Calculated properties

Crystal  Symmetry  Case  Theory  Result
Sc4N2O3  C2/m  -  vdW-DF3-opt2  calculated smallest direct gap 2.033 eV
B5N2P2As  I-4m2  uniaxial strain ε = -3% along [001]  vdW-DF-cx  calculated smallest direct gap 0.221 eV
intermetallic YAu5  P6/mmm  -  MACE-MPA-0 (machine-learned potential)  bulk modulus 106 GPa
Zn6S5Se  P31m  -  HSE12  calculated smallest direct gap 3.631 eV